NiAl (space group Pm-3m), under a constant hydrostatic pressure of 4 GPa, in tension along [111], other stresses relaxed, stress and strain counted from the hydrostatic state by DFT (r2SCAN) (remark: past the first instability in r2SCAN) => ΔH at tensile strain ε = 15% 173.6 meV atom⁻¹, ΔH at tensile strain ε = 17.5% 218.4 meV atom⁻¹, ΔH at tensile strain ε = 20% 264.1 meV atom⁻¹, ΔH at tensile strain ε = 22.5% 310.3 meV atom⁻¹, ΔH at tensile strain ε = 25% 356.4 meV atom⁻¹, ΔH at tensile strain ε = 27.5% 402.1 meV atom⁻¹
wurtzite InN (space group P63mc), Ge on In's site, charge +1, no free-carrier scattering, 1e20 defects/cm³, 300 K, relaxation-time approximation by HSE06 (partly with r2SCAN force constants) + T-matrix and Boltzmann transport (remark: the same calculation in r2SCAN missed its lab check on dopants that give free carriers; the defect's scattering is probably a little low) => phonon frequency at 50% cumulative lattice thermal conductivity 1.7 THz, MFP below which phonons contribute 50% of the lattice thermal conductivity 480 nm
4H-silicon carbide, Ni substitutional on Si (Ni(Si)), 4H polytype, charge 0, spin 1, on the hexagonal site of Si, about Cs symmetry, nucleus: C with 4 Si at 1.88 to 1.89 Å, 4.75 Å from the atom with the most spin by hybrid DFT (HSE06) => isotropic HFCC for ¹³C 5.34 MHz, ¹³C anisotropic hyperfine parameter b (A∥ = a + 2b) 1.16 MHz, Voronoi spin population of the atom 0.020 electrons, s contribution to the site's PAW-sphere spin magnetisation 0.002 electrons, p contribution to the site's PAW-sphere spin magnetisation 0.011 electrons
amorphous In-Ga-Zn oxide (In:Ga:Zn = 1:3:2), O atom (bonded to 1 In, 2 Ga and 1 Zn at 1.92 to 2.17 Å), defect-free, quenched sample 4 by HSE06 on r2SCAN geometries (remark: such values missed their lab check; a learned potential made the glass) => ¹⁷O quadrupole coupling C_Q (eQV_zz/h) -4.00 MHz
HfO2(-111) (monoclinic, chlorinated surface, 9.2 Cl/nm²), ligand transfer Cl* + CH3COOH → CH3COO* + HCl, which hands CH3COO to a top Hf atom (originally bonded to 4 O and 3 Cl), in-plane supercell area: 1.31 nm2 by r2SCAN+rVV10 (remark: a far lower form of the product probably exists; includes the strain of a crowded layer; the product has a lower form) => ΔZPE of reaction (separated reactants → separated products) -0.13 eV
splitting of chemisorbed SiCl3N(CH3)2 into adsorbed SiCl2N(CH3)2 and a chlorine adatom on Si-terminated C54-type TiSi2(111) by harmonic transition-state theory on RPBE//rev-vdW-DF2 => common logarithm of the rate constant of the back reaction in s⁻¹ per site, at 300 °C and unit coverages 0.4, reactive sticking coefficient at 300 °C (log10) -17.3
wurtzite GaN with 33.3% In on the cation sublattice, (0001) film, +3% biaxial strain, one Ga32In16N48 SQS by DFT (LDA) (remark: not checked against measurements) => cell length a 3.366 angstrom, c lattice parameter 5.216 angstrom
Ni in place of one Co atom 4.3 Å below the Co/Si-terminated CoSi(100) surface by rev-vdW-DF2 (remark: this method missed its lab check on pure metals; the clean slab may be magnetic) => substitution energy (Ni taken from ferromagnetic solid Ni, Co returned to ferromagnetic solid Co) 0.07 eV
aqueous complexation equilibrium Ag(H2O)5⁺ + C6H5N3 = Ag(C6H5N3)(H2O)3⁺ + 2 H2O, ligand, in any protonation state: benzotriazole by PBE0-D3(BJ)/SMD//B3LYP-D4 with no outer waters (remark: the same calculation in ωB97M-V/SMD missed its lab check; the method's mean absolute error on like measurements is 8.8 log units; a structure keeps a stray imaginary mode) => common logarithm of the equilibrium binding constant at 25 °C 0.6
the gas-phase protolysis MoF6 + CH3CH(CH3)OH → Mo(CH3CH(CH3)O)F5 + HF by transition-state theory with Eckart tunneling on r2SCAN-D4//ωB97X-D3(BJ) (remark: the same calculation in ωB97M-V missed its lab check on rates) => log₁₀ of the rate coefficient in cm³ molecule⁻¹ s⁻¹ at 100 °C in the high-pressure limit -19.3, log₁₀ of the rate coefficient in cm³ molecule⁻¹ s⁻¹ at 200 °C in the high-pressure limit -18.5, log₁₀ of the rate coefficient in cm³ molecule⁻¹ s⁻¹ at 300 °C in the high-pressure limit -17.9, log₁₀ of the rate coefficient in cm³ molecule⁻¹ s⁻¹ at 400 °C in the high-pressure limit -17.5
monoclinic (P21/c) Hf0.75Zr0.25O2 with uncompensated vacancies on 1.56% of the O sites, stress-free, one quasi-random Hf24Zr8O63 cell by HSE06 on r2SCAN+rVV10 geometries (remark: not checked against measurements) => energy of the highest filled state with respect to the polar Pca2_1 phase's, with the anions as the alignment reference -0.10 eV, conduction-band offset relative to the polar Pca21 phase (anion-aligned) -0.09 eV
rock-salt MgO, (001) film at +2% biaxial strain, space group I4/mmm, pseudocubic axes a ≤ b, single domain at 0 K and fixed strain by DFT (LDA) (remark: not checked against measurements; r2SCAN+rVV10 misses the rise in permittivity seen in real (Be,Mg)O films) => orientationally averaged static dielectric constant 10.7, out-of-plane static κ 8.04, static relative permittivity along the a axis 12.0, static dielectric constant along b 12.0, static dielectric tensor component ε_cc 8.04
gaseous NbCl3, name: niobium trichloride by B2GP-PLYP-D3(BJ)//ωB97X-D3(BJ) (remark: not checked against measurements) => first vertical ionization energy 8.11 eV, adiabatic IE 7.90 eV, vertical electron affinity 1.74 eV, electron affinity E(optimized neutral) − E(optimized anion) 2.05 eV, E(neutral) − E(anion) at the anion's equilibrium geometry 2.35 eV
free pair of neutral beryllium and chromium atoms, lowest electronic state found, head-on collision, vs. center-of-mass energy by scalar-relativistic r2SCAN (remark: not checked against measurements) => internuclear separation at closest approach for E = 1 eV 1.732 angstrom, internuclear separation at closest approach for E = 3 eV 1.518 angstrom, internuclear separation at closest approach for E = 10 eV 1.170 angstrom, internuclear separation at closest approach for E = 30 eV 0.899 angstrom, internuclear separation at closest approach for E = 100 eV 0.668 angstrom, internuclear separation at closest approach for E = 300 eV 0.4618 angstrom
zinc-blende gallium arsenide (space group F-43m), Te substitutional on As (Te(As)), defect charge +1, concentration 1e20 cm⁻³, carrier-phonon scattering not included by HSE06 (partly with r2SCAN force constants) + T-matrix and Boltzmann transport (remark: the same calculation in r2SCAN missed its lab check on dopants that give free carriers; the defect's scattering is probably a little low) => mean phonon-defect scattering rate τ⁻¹ at a frequency of 0.5 THz 0.0095 ns⁻¹, mean phonon-defect scattering rate τ⁻¹ at a frequency of 1 THz 0.22 ns⁻¹, mean phonon-defect scattering rate τ⁻¹ at a frequency of 1.5 THz 2.8 ns⁻¹, mean phonon-defect scattering rate τ⁻¹ at a frequency of 2 THz 30 ns⁻¹, mean phonon-defect scattering rate τ⁻¹ at a frequency of 3 THz 16 ns⁻¹, mean phonon-defect scattering rate τ⁻¹ at a frequency of 4 THz 8.8 ns⁻¹
sapphire (aluminum oxide), interstitial Na (Na(i)) diffusion, path: the lowest for long-range travel within one plane, charge +1 by DFT (r2SCAN) (remark: not checked against measurements) => lowest principal value of the elastic dipole difference, saddle point minus orientation-averaged ground state (positive = expansive) 2.2 eV, intermediate principal value of the saddle-point elastic dipole tensor relative to the orientation-averaged ground state (positive = expansive) 3.9 eV, highest principal value of the activation elastic dipole tensor (saddle point minus orientation-averaged ground state, positive for expansion) 20.3 eV